Task: estimate the r2SCAN on HSE06 geometries result for the Sc_Mg–Li_Mg complex in rock salt magnesium oxide (charge +1, spin 1/2, about Cs symmetry, nucleus: Mg with 6 O at 2.01 to 2.21 Å, 2.21 Å from the atom with the most spin) (remark: HSE06, which gave the structure, may spread the hole too far).
Answer: ²⁵Mg NQCC 2.58 MHz and local spin population from Voronoi analysis 0.002 electrons